Within r2SCAN on HSE06 geometries, the Zr_Al defect in wurtzite AlN (charge 0, spin 1/2, about Cs symmetry, nucleus: Al with 4 N at 1.87 to 1.91 Å, 3.3 Å from the atom with the most spin) is found to have an e²qQ/h of ²⁷Al of -2.93 MHz and an atomic spin population (Voronoi partitioning) of 0.012 electrons.